Simulation summary

r2SCAN+D4 run on trigonal La2PtGeI2 (space group P3m1) finished: magnetization M = 0.0 μ_B/atom